First-principles data

HSE06 + spin-orbit coupling run on Mg2Al2Te2Se3 in P-3m1, holes finished: thermopower at 900 K for a doping level of 1e+18 cm⁻³ = 691 uV/K, thermopower at 900 K for a doping level of 1e+19 cm⁻³ = 494 uV/K, thermopower at 900 K for a doping level of 1e+20 cm⁻³ = 304 uV/K, thermopower at 900 K for a doping level of 1e+21 cm⁻³ = 141 uV/K
r2SCAN + spin-orbit coupling run on Na2Sb2C2O4F6 in #15, conduction electrons (remark: The electrons are so heavy that they may hop rather than move in bands, which the calculation assumes) finished: thermopower at 900 K for a doping level of 1e+18 cm⁻³ = -768 uV/K, thermopower at 900 K for a doping level of 1e+19 cm⁻³ = -570 uV/K, thermopower at 900 K for a doping level of 1e+20 cm⁻³ = -371 uV/K, thermopower at 900 K for a doping level of 1e+21 cm⁻³ = -168 uV/K
HSE06 + spin-orbit coupling run on silver copper aluminum oxide AgCuAl2O4 in #187, conduction electrons finished: thermopower at 900 K for a doping level of 1e+18 cm⁻³ = -632 uV/K, thermopower at 900 K for a doping level of 1e+19 cm⁻³ = -434 uV/K, thermopower at 900 K for a doping level of 1e+20 cm⁻³ = -240 uV/K, thermopower at 900 K for a doping level of 1e+21 cm⁻³ = -76 uV/K
HSE06 + spin-orbit coupling run on La2P3N7 in #15, positive charge carriers (holes) finished: thermopower at 900 K for a doping level of 1e+18 cm⁻³ = 794 uV/K, thermopower at 900 K for a doping level of 1e+19 cm⁻³ = 595 uV/K, thermopower at 900 K for a doping level of 1e+20 cm⁻³ = 398 uV/K, thermopower at 900 K for a doping level of 1e+21 cm⁻³ = 203 uV/K
r2SCAN + spin-orbit coupling run on aluminum tin oxide Al2SnO5 in #63, positive charge carriers (holes) finished: thermopower at 900 K for a doping level of 1e+18 cm⁻³ = 884 uV/K, thermopower at 900 K for a doping level of 1e+19 cm⁻³ = 686 uV/K, thermopower at 900 K for a doping level of 1e+20 cm⁻³ = 488 uV/K, thermopower at 900 K for a doping level of 1e+21 cm⁻³ = 290 uV/K
r2SCAN + spin-orbit coupling run on Sr6TeSe5 in #12, conduction electrons finished: thermopower at 900 K for a doping level of 1e+18 cm⁻³ = -630 uV/K, thermopower at 900 K for a doping level of 1e+19 cm⁻³ = -432 uV/K, thermopower at 900 K for a doping level of 1e+20 cm⁻³ = -239 uV/K, thermopower at 900 K for a doping level of 1e+21 cm⁻³ = -81 uV/K
r2SCAN + spin-orbit coupling run on Zn6VO16P3 in #1, conduction electrons (remark: The electrons are so heavy that they may hop rather than move in bands, which the calculation assumes) finished: thermopower at 900 K for a doping level of 1e+18 cm⁻³ = -778 uV/K, thermopower at 900 K for a doping level of 1e+19 cm⁻³ = -579 uV/K, thermopower at 900 K for a doping level of 1e+20 cm⁻³ = -380 uV/K, thermopower at 900 K for a doping level of 1e+21 cm⁻³ = -176 uV/K
r2SCAN + spin-orbit coupling run on lanthanum aluminum nitride La2AlN3 in #15, positive charge carriers (holes) finished: thermopower at 900 K for a doping level of 1e+18 cm⁻³ = 793 uV/K, thermopower at 900 K for a doping level of 1e+19 cm⁻³ = 594 uV/K, thermopower at 900 K for a doping level of 1e+20 cm⁻³ = 397 uV/K, thermopower at 900 K for a doping level of 1e+21 cm⁻³ = 207 uV/K
HSE06 + spin-orbit coupling run on lithium silicide Li2Si in #166, conduction electrons finished: thermopower at 900 K for a doping level of 1e+18 cm⁻³ = -7 uV/K, thermopower at 900 K for a doping level of 1e+19 cm⁻³ = -7 uV/K, thermopower at 900 K for a doping level of 1e+20 cm⁻³ = -7 uV/K, thermopower at 900 K for a doping level of 1e+21 cm⁻³ = -6 uV/K
r2SCAN + spin-orbit coupling run on HfP2S6 in Fdd2, holes finished: thermopower at 900 K for a doping level of 1e+18 cm⁻³ = 756 uV/K, thermopower at 900 K for a doping level of 1e+19 cm⁻³ = 558 uV/K, thermopower at 900 K for a doping level of 1e+20 cm⁻³ = 359 uV/K, thermopower at 900 K for a doping level of 1e+21 cm⁻³ = 160 uV/K
HSE06 + spin-orbit coupling run on strontium magnesium hydride Sr6Mg7H26 in #12, conduction electrons finished: thermopower at 900 K for a doping level of 1e+18 cm⁻³ = -665 uV/K, thermopower at 900 K for a doping level of 1e+19 cm⁻³ = -466 uV/K, thermopower at 900 K for a doping level of 1e+20 cm⁻³ = -268 uV/K, thermopower at 900 K for a doping level of 1e+21 cm⁻³ = -83 uV/K
HSE06 + spin-orbit coupling run on LiInP2O7 in P21, holes (remark: The holes are so heavy that they may hop rather than move in bands, which the calculation assumes) finished: thermopower at 900 K for a doping level of 1e+18 cm⁻³ = 847 uV/K, thermopower at 900 K for a doping level of 1e+19 cm⁻³ = 648 uV/K, thermopower at 900 K for a doping level of 1e+20 cm⁻³ = 450 uV/K, thermopower at 900 K for a doping level of 1e+21 cm⁻³ = 252 uV/K